LDA run on CuZn [R-3m], (11-20) surface, 5.2 Å film finished: mean NN distance = 2.435 angstrom, distance between the top and bottom atomic planes of the slab = 3.884 angstrom, shortest nearest-neighbor distance = 2.393 angstrom
PBEsol run on Sn2CuAg3 (010) surface [Immm], 4.2 Å thick layer finished: mean NN distance = 2.631 angstrom, distance between the top and bottom atomic planes of the slab = 2.480 angstrom, shortest nearest-neighbor distance = 2.611 angstrom
PBEsol run on NiCoGeSi (100) surface [P21], 4.5 Å thick layer finished: mean NN distance = 2.326 angstrom, distance between the top and bottom atomic planes of the slab = 3.078 angstrom, shortest nearest-neighbor distance = 2.272 angstrom
PBEsol run on Ga2AlP2As [I-4m2], (100) surface, 7.8 Å film finished: mean NN distance = 2.353 angstrom, distance between the top and bottom atomic planes of the slab = 6.352 angstrom, shortest nearest-neighbor distance = 2.322 angstrom
PBEsol run on Cu2InGaO4 [P-3m1], (10-10) surface, 10.9 Å film finished: mean NN distance = 1.887 angstrom, distance between the top and bottom atomic planes of the slab = 10.44 angstrom, shortest nearest-neighbor distance = 1.825 angstrom
PBEsol run on CaYAsS [P4/mmm], (110) surface, 11.4 Å film finished: mean NN distance = 2.816 angstrom, distance between the top and bottom atomic planes of the slab = 8.668 angstrom, shortest nearest-neighbor distance = 2.759 angstrom
PBEsol run on Al3Y2As2 (001) surface [C2/m], 7.0 Å thick layer finished: mean NN distance = 2.745 angstrom, distance between the top and bottom atomic planes of the slab = 5.051 angstrom, shortest nearest-neighbor distance = 2.611 angstrom
PBE run on wurtzite CdTe [P63mc], (11-20) surface, 9.3 Å film finished: mean NN distance = 2.808 angstrom, distance between the top and bottom atomic planes of the slab = 7.420 angstrom, shortest nearest-neighbor distance = 2.787 angstrom